r2SCAN predicts that FMnPSr [P4/nmm, tetragonal] has a largest atomic magnetic moment of 3.74 Bohr magnetons, a J$_{s}$ of 0.00 T and an energy change from FM to the most stable non-FM ordering of -568 meV per magnetic atom.

r2SCAN predicts that Ti3Ag2 [I4/mmm] has a largest atomic magnetic moment of 1.17 Bohr magnetons, a J$_{s}$ of 0.06 T, an absolute spin polarisation at the Fermi level of 31 % and an energy change from FM to the most stable non-FM ordering of -87 meV per magnetic atom.

r2SCAN+U gives MnNiO$_{4}$Zn [Imma, orthorhombic] a largest atomic magnetic moment of 2.64 Bohr magnetons, a J$_{s}$ of 0.16 T and an energy change from FM to the most stable non-FM ordering of -34 meV per magnetic atom. Experiment gives MnNiO4Zn (spinel, Fd-3m) a saturation moment per atom of 0.124 μB (4.2 K).

r2SCAN predicts that TiCrC2 [R-3m] (remark: the magnetic order is undecided) has a largest atomic magnetic moment of 1.77 Bohr magnetons, a J$_{s}$ of 0.55 T, an absolute spin polarisation at the Fermi level of 71 % and an energy change from FM to the most stable non-FM ordering of 1 meV per magnetic atom.